First-principles data

Task: estimate the transition-state theory on r2SCAN+rVV10 result for H2 adsorbed on amorphous SiO2 with 4.1 OH per nm², carrying the product of O-H* + Ru(dmpd)2 → O-Ru(dmpd)* + Hdmpd (1.45 nm² cell) (remark: not checked against measurements; one patch of a glass that a learned potential made; the precursor's own reaction is doubtful; the slab has a lower form).
Answer: Arrhenius activation energy E_a,des for desorption of the intact molecule, T = 250 °C 0.50 eV, log10 of the frequency factor for molecular desorption in s⁻¹ at 250 °C 15.5, log10 of the molecular desorption rate constant in s⁻¹ at 150 °C 9.6, log10 of the molecular desorption rate constant in s⁻¹ at 250 °C 10.7, log10 of the molecular desorption rate constant in s⁻¹ at 350 °C 11.5 and log10 of the molecular desorption rate constant in s⁻¹ at 450 °C 12.0